Calculated properties

Crystal, Symmetry, System, Functional, Result, experimental value
L10 CoNi, P4/mmm, -, DFT (LDA), density of states within about 0.2 eV of the Fermi energy 1.121 states/eV per atom; mean carrier speed at the Fermi energy 3.369 10⁵ m/s; spin polarization near EF -73.75 %; largest local spin magnetic moment μ_spin 1.689 Bohr magnetons, "CoNi (Fm-3m): ordered moment = 1.8 μB (for Co, neutron diffraction)"
Mo₃CrN₄, P3̄m1, +1.6% axial strain along [11̄00] at fixed cross-section, DFT-PBEsol, density of states within about 0.2 eV of the Fermi energy 0.577 states/eV per atom; E(ε) − E(0) 4.548 meV per atom; applied uniaxial stress (σ > 0 for tension) 9.489 GPa, -
LaB₆ (lanthanum hexaboride), Pm3̄m, -1.5% biaxial strain parallel to (001), MS2, density of states within about 0.2 eV of the Fermi energy 0.122 states/eV per atom, -
RbCu4Te3, P4/mmm, -, DFT-PBEsol, density of states within about 0.2 eV of the Fermi energy 0.307 states/eV per atom, -
Ba₂TiTaO₆, P4/mmm, "biaxially strained by -2.25% in the (001) plane, cell otherwise fixed", DFT-PBE, density of states within about 0.2 eV of the Fermi energy 0.215 states/eV per atom; average in-plane stress (tensile positive) -10.71 GPa, -
In₂NSe, R3̄m, -, PW91, density of states within about 0.2 eV of the Fermi energy 0.256 states/eV per atom; mean carrier speed at the Fermi energy 9.218 10⁵ m/s, -
SnSiGe2, P2, -, DFT-r2SCAN, density of states within about 0.2 eV of the Fermi energy 0.368 states/eV per atom; mean carrier speed at the Fermi energy 10.98 10⁵ m/s, -
Pt₂Ga₃, P3̄m1, using the Pt₂Al₃ cell parameters, DFT-PBEsol, density of states within about 0.2 eV of the Fermi energy 0.228 states/eV per atom; ħω_p (directional average) 5.255 eV; in-plane Drude plasma frequency 5.752 eV; free-carrier plasma energy in the c direction 4.084 eV; mean ρ0 × λ over crystal directions 16.42 10⁻¹⁶ Ω m²; (ρλ)_ab 14.21 10⁻¹⁶ Ω m², -